crystal, space group, method, result
Ta7Cr, #166, r²SCAN, nearest neighbours (Cr–Cr) 2.78 Å; nearest neighbours (Ta–Cr) 2.80 Å; nearest neighbours (Ta–Ta) 2.80 Å
BaYbI4, P2/m, r²SCAN+rVV10, nearest neighbours (Yb–I) 3.10 Å; nearest neighbours (Ba–I) 3.40 Å
MgHf4GaC2, P-6m2, r²SCAN, nearest neighbours (Hf–C) 2.26 Å; nearest neighbours (Hf–Ga) 2.94 Å; nearest neighbours (Mg–Hf) 3.28 Å
BiGaIr2S6, #11, r²SCAN, "electrons per atom (filled shells, Ir 5d) 7.6; band centre from the valence band top (filled shells, Ir 5d) -2.95 eV; electrons per atom (filled shells, S 3p) 4.5; band centre from the valence band top (filled shells, S 3p) -3.93 eV"
Hf3Pd2CuAl3, #189, r²SCAN, absorption of a small sphere in water (400 to 700 nm) 14 μm²/μm³; absorption of a small sphere in water (700 to 1350 nm) 3.9 μm²/μm³
Ho4Ni13C4, #65, r²SCAN, resistivity times mean free path along worst axis 29.9 ×10⁻¹⁶ Ω m²
Co2Fe3Cr(PO4)6, #146, r²SCAN+U, effective density of valence states at 300 K 3.2e+20 per cm³; distance to the next valence band of its spin 0.01 eV; distance to the valence top of the other spin 0.16 eV
Sr2MgPt3Al4, P-4m2, r²SCAN, absorption of a small sphere in water (400 to 700 nm) 33 μm²/μm³; absorption of a small sphere in water (700 to 1350 nm) 4.7 μm²/μm³
MnNi12In3, #123, r²SCAN, magnetisation 0.50 T; spin polarisation at Fermi level -41 %
Cu2Au5Si, Cmcm, r²SCAN, unscreened plasma energy of free electrons 4.92 eV; least unscreened plasma energy over polarisations 4.78 eV; plasmonic quality −ε1/ε2 at 633 nm 0.91; sunlight absorbed by an opaque piece 30 %; daylight through a 10 nm film 29 %; width of hyperbolic range 0.00 eV
AuSnTe, #29, r²SCAN+rVV10, interband ε2 (0.5 eV) 56; interband ε2 (0.75 eV) 36; interband ε2 (1 eV) 18; interband ε2 (1.25 eV) 23; interband ε2 (1.5 eV) 30; interband ε2 (2 eV) 26
VFeRuGa, #216, r²SCAN, mean Bader basin volume (V) 9.3 Å³; mean Bader basin volume (Fe) 12.2 Å³; mean Bader basin volume (Ru) 17.0 Å³; mean Bader basin volume (Ga) 11.6 Å³